Simulation summary

At the DFT (r2SCAN) level, the (312) surface of Mo2Be [I4/mcm] shows a surface energy of 3.2 J/m2.